First-principles data

Q: What does HSE06 on r2SCAN+rVV10 geometries give for HfO₂:Ba (Pca2₁, 6.25% cation-site substitution, 3.12% of O sites vacant for charge balance) (epitaxially strained to the (111) plane of the polar phase at -2% biaxial strain, in its own lowest-energy orientation, single Hf₃₀Ba₂O₆₂ SQS) (remark: not checked against measurements)?
A: The computed band gap (counting any defect levels) is 5.46 eV.

Q: What does r2SCAN+rVV10 give for B on Te's site in BiSbTe3 in P2/m (an ordered alloy, on the 2n site with 1 Sb + 2 Bi neighbours at a mean 3.04 Å)?
A: The d_NN(B–Te) at q = -1 is 2.29 Å, the displacement of B from the lattice site in charge state -1 is 0.37 Å, the d_NN(B–Te) at q = -3 is 2.27 Å and the displacement of B from the lattice site in charge state -3 is 0.50 Å.

Q: What does rev-vdW-DF2 on r2SCAN+rVV10 geometries give for Re adatom on free-standing O-doped 1H-WS₂ monolayer (one upper-face S replaced by O) (remark: not checked against measurements; assumes that the spin changes freely; a lower state that displaces an atom of the sheet isn't counted)?
A: The activation energy for penetration of the sheet from its lowest-energy site is 3.59 eV.

Task: estimate the ωB97M-V//ωB97X-D3(BJ) result for the reactant complex of the gas-phase insertion SiH2Cl2 + GeH2 → GeH2ClSiH2Cl (singlet) (remark: not checked against measurements).
Answer: enthalpy relative to the separated reactants at 298 K -33.9 kJ mol⁻¹

Task: estimate the r2SCAN with semicore states result for a Ga atom (bonded to 4 O at 1.82 to 1.88 Å) (the higher in coupling of 2 such) in amorphous GaZnO_x (Ga/Zn = 5/1) (no defects, quench #3) (remark: such values missed their lab check; a learned potential made the glass).
Answer: ⁷¹Ga QCC (C_Q) 18.3 MHz

Task: estimate the RPBE result for an isolated Al adatom on the bare RuO₂(110) surface (no reaction with the surface) (remark: the same calculation in r2SCAN+rVV10 missed its lab check; the slab's magnetism may be an artefact).
Answer: E_bind vs. free atom (> 0 if bound) 3.91 eV

Q: What does HSE06 give for an Ag-on-Dy substitution in dysprosia in Ia-3 (site 8a, first coordination shell 6 × O, average site–O distance 2.28 Å)?
A: The maximum stable charge state, q_max is 2 e and the lower limit of the stable charge states is -2 e.

Task: estimate the RPBE//rev-vdW-DF2 result for Ir(CO)₃* → Ir(CO)₂* + CO* on Ir(100) (remark: this method puts whole depositions too far uphill).
Answer: reaction energy for separately adsorbed reactants and products -0.46 eV

Task: estimate the r2SCAN result for a Si-on-Zr substitution complexed with interstitial F in monoclinic zirconium dioxide in P2₁/c (charge -1, C1 symmetry, local vibrational mode: the 2nd highest of 4, mainly a stretch of O-Si) (remark: its lab check passed, but had no case like this).
Answer: harmonic wavenumber ν̃ 1036 1/cm, harmonic frequency with the defect's ²⁸Si replaced by ³⁰Si 1023 1/cm and harmonic vibrational frequency with ¹⁸O substituted for ¹⁶O at an O site 1.59 Å from the defect Si atom 1013 1/cm

Task: estimate the binary-encounter-Bethe (BEB) theory on G0W0 levels//ωB97X-D3(BJ) result for gaseous Te(OEt)2 (name: diethoxotellurium) (remark: this method missed its lab check).
Answer: maximum total electron ionization cross section σ_max 20.5 Å²

Task: estimate the LAK on r2SCAN geometries result for an O atom (bonded to 2 In and 2 Ga at 1.84 to 2.36 Å) in amorphous In-Ga oxide (In:Ga = 3:1) (defect-free, quenched sample 6) (remark: such values missed their lab check; a learned potential made the glass).
Answer: ¹⁷O quadrupole coupling constant (C_Q) -2.44 MHz

Task: estimate the r2SCAN+rVV10 result for the ligand transfer F* + Al(CH3)2(OCH3) → OCH3* + AlF(CH3)2, which hands OCH3 to a top La atom (originally bonded to 9 F) on LaF₃(0001) facet (surface unit cell of 1.33 nm²) (remark: not checked against measurements; other bonds change too).
Answer: reaction energy from the separated reactants to the separated products -0.05 eV, reaction energy before product desorption, relative to the separated reactants -2.07 eV and desorption energy (E_des) of the gas-phase product 2.02 eV